{"compound": "tetragonal In", "space_group": "I4/mmm, no. 139", "system": "DFT-r2SCAN optimised crystal structure", "method": "r2SCAN+SOC", "ballistic conductance per unit area across the (001) plane [×10¹⁵ S/m²]": 1.06, "ballistic conductance per unit area across the (100) plane [×10¹⁵ S/m²]": 0.949, "ballistic conductance per unit area across the (110) plane [×10¹⁵ S/m²]": 1.02, "ballistic conductance per unit area across the (101) plane [×10¹⁵ S/m²]": 1.00, "ballistic conductance per unit area across the (111) plane [×10¹⁵ S/m²]": 1.01}
{"compound": "amorphous InGaZnO4", "system": "O atom (bonded to 1 In, 1 Ga and 1 Zn; 3.46 Å from the defect) at an O vacancy (charge 0; the missing O was bonded to 2 Ga and 1 Zn; nearest metals Ga at 1.6 Å, Zn at 1.6 Å, Ga at 1.7 Å, Zn at 3.1 Å and In at 3.3 Å)", "method": "LAK on r2SCAN geometries", "remark": "such values missed their lab check; a learned potential made the glass", "electric quadrupole coupling constant C_Q of the O-17 nucleus [MHz]": 4.01}
{"compound": "model native oxide of W: a-WO3, 4.1 OH nm⁻²", "system": "reaction O-H* + butanal → O-(butanal·H)*, 1.46 nm² surface unit cell", "method": "ωB97M-V//r2SCAN+rVV10", "remark": "r2SCAN+rVV10 missed its lab check on barriers; one patch of a glass that a learned potential made", "E_TS − E_IS, with the adsorbed state as initial state (IS) [eV]": 0.70, "apparent barrier (transition state vs. separated reactants) [eV]": -0.36}
{"compound": "amorphous SiO2 surface with an OH density of 4.1 nm⁻²", "system": "reaction [C2H3O2]* + WCl5 → Cl* + [C2H3O2]WCl4 at a full inhibitor layer of acetic acid (bound by AcOH + OH* → C2H3O2* + H2O; 3.4 per nm²), supercell area 1.45 nm², p_gas = 10 Pa", "method": "transition-state theory on HSE06-D3(BJ)//r2SCAN+rVV10", "remark": "not checked against measurements; an unconfirmed saddle; one patch of a glass that a learned potential made; the slab has a lower form; with estimated vibrations", "Arrhenius activation energy of the reaction from the adsorbed state at 400 °C [eV]": 1.89, "base-10 logarithm of the unimolecular rate constant from the adsorbed state in s⁻¹ at 400 °C": -0.9, "log k_b (base 10, backward reaction, s⁻¹) at 400 °C": 0.9, "log10 of the reaction probability at 400 °C": -9.2}